Simulation summary

Calculations on H on O's site in Si2ON2 (Cmc21) (with the pure elements as reservoirs) with rev-vdW-DF2 with HSE06 band edges (remark: not checked against measurements) yield a defect formation enthalpy with the Fermi energy at midgap of 6.25 eV and an equilibrium charge state for a mid-gap Fermi level of 1 e.